hydroxylated α-cristobalite SiO<sub>2</sub>(101) (single silanols, 4.9 OH/nm²), band of the umbrella of CH3 bonded to Si (2 modes per cell) at the reacting site after the step O-H* + SiMe3(OMe) → O-SiMe2(OMe)* + CH4, 1.6 nm² cell
functional: r2SCAN+rVV10
remark: such values missed their lab check in r2SCAN+rVV10; the product may have lower forms
harmonic vibrational frequency of the band's lowest mode: 1277 cm⁻¹
upper end of the band's harmonic frequency range: 1284 cm⁻¹